DFT results

crystal; symmetry; system; theory; remark; result
hexagonal Al3Pd2Y; P6/mmm, #191; neutral Pd vacancy defect, cell size N_atoms = 54; HSE06; -; density of states within about 0.4 eV of the Fermi level 0.348 states/eV per atom
cubic Pt7Ge; Fm-3m, #225; neutral Pt vacancy defect (next to 2 Ge and 10 Pt), cell size N_atoms = 32; rVV10; -; density of states within about 0.4 eV of the Fermi level 0.930 states/eV per atom
orthorhombic scandium monosilicide; Pnma, #62; Ga substituting for Si, 1 out of 16; HSE06; -; density of states within about 0.4 eV of the Fermi level 0.371 states/eV per atom
triclinic Bi3Zn2Ca2; P-1, #2; neutral Bi vacancy defect (next to 3 Ca and 4 Zn), cell size N_atoms = 28; PBEsol; -; density of states within about 0.4 eV of the Fermi level 0.300 states/eV per atom
cubic Al2CuIr; Fm-3m, #225; neutral Cu on the Al site, cell size N_atoms = 32; r²SCAN+rVV10+SOC; -; density of states within about 0.4 eV of the Fermi level 0.353 states/eV per atom
hexagonal Pt3Nb5O; P63/mcm, #193; neutral O vacancy defect, cell size N_atoms = 36; BLYP; -; density of states within about 0.4 eV of the Fermi level 0.762 states/eV per atom
monoclinic Ta5Zr3C8; C2/m, #12; neutral Ta vacancy defect (site 3 of 3), cell size N_atoms = 48; v2-sregTM; -; density of states within about 0.4 eV of the Fermi level 0.278 states/eV per atom
WPt6Zn; P4/mmm; neutral Zn vacancy, 32-atom cell; r2SCAN; -; density of states within about 0.4 eV of the Fermi level 0.565 states/eV per atom
ScRh2Si2; I4/mmm; Ni substituting for Rh, 1 in 10; AM05; -; density of states within about 0.4 eV of the Fermi level 0.477 states/eV per atom
orthorhombic MnNi3Y2Ge4; C222, #21; Pt substituting for Ni (4-fold site), 1 out of 9; r2SCAN; not the ground state; "density of states within about 0.4 eV of the Fermi level 0.439 states/eV per atom; spin polarisation near the Fermi level -0.87 %; net spin moment of the cell 11.06 μB; largest spin moment on one atom 3.750 μB"
monoclinic V5Ti; C2/m, #12; Sc substituting for Ti, 1 out of 4; optB88-vdW; -; density of states within about 0.4 eV of the Fermi level 1.574 states/eV per atom
ScPd; Pm-3m; In substituting for Pd, 1 in 16; HSE06; -; density of states within about 0.4 eV of the Fermi level 0.501 states/eV per atom
monoclinic RhIr3; C2/m, #12; -; OFR2; -; density of states within about 0.4 eV of the Fermi level 1.054 states/eV per atom
triclinic ordered PtSe1.5Te0.5; P1, #1; -; HSE06+D3(BJ); -; density of states within about 0.4 eV of the Fermi level 0.213 states/eV per atom
orthorhombic Mn2CuGe2; Pmma, #51; -; BEEF-vdW; -; "density of states within about 0.4 eV of the Fermi level 0.566 states/eV per atom; spin polarisation near the Fermi level 0.65 %; largest spin moment on one atom 2.384 μB"
SnGeSi; P-3m1; neutral Sn-on-Si antisite, 24-atom cell; HSE06; -; density of states within about 0.4 eV of the Fermi level 0.150 states/eV per atom